Simulation summary

GaVO4 (01-12) (P3_121) / r²SCAN+U / ionization energy 8.25 eV
BaLaAlO4 (011) (P2_12_12_1) / r²SCAN / ionization energy 4.54 eV
Pr3RhTe4 (R3m), (11-20) surface / r²SCAN+rVV10 (remark: 4f levels left out) / ionization energy 3.71 eV
Bi2O2(C4O4) (C2/m), (100) surface plane / r²SCAN+rVV10 / ionization energy 5.00 eV
Li2BiSbO6 (010) (Pnn2) / r²SCAN / ionization energy 7.19 eV
ZnSi(BO3)2 (10-14) (R-3) / r²SCAN / ionization energy 7.64 eV
SrCaO2 (R-3m), (10-14) surface / r²SCAN / ionization energy 3.92 eV
Cu2SiTe3 (010) (Cc) / r²SCAN / ionization energy 4.64 eV
Ba3InAs3 (100) (Pnma) / r²SCAN / ionization energy 2.79 eV
Ac2GaAlO6 (110) (P4/mmm) / r²SCAN / ionization energy 6.30 eV
Tl2HfO3 (0001) (P-3) / r²SCAN+rVV10 / ionization energy 4.59 eV
Ti4V2O9 (01-12) (P-3c1) / r²SCAN / ionization energy 3.14 eV
Gd4Bi2O9 (P-3m1), (0001) surface / r²SCAN / ionization energy 5.35 eV
Na2BeSiSe4 (010) (Pc) / r²SCAN / ionization energy 5.70 eV
Co2As2TeSe (P21), (001) surface, no spin / r²SCAN+rVV10 / ionization energy 5.02 eV
Ca2ZnN2 (110) (I4/mmm) / r²SCAN / ionization energy 3.65 eV